Compound, Space group, Case, Method, Remark, Result
trigonal ordered CuIn0.5Al0.5O2, "P-3m1, #164", ε_biax = +3% in the (10-10) plane, DFT (PBEsol), doubtful, strain-induced change in total energy 20.15 meV per atom; average of the two in-plane principal stresses (tension taken as positive) 9.401 GPa
ZrSi5Ge6, Cm, -, r2SCAN meta-GGA, -, average Zr-site bond length (4 nearest neighbors) 2.704 Å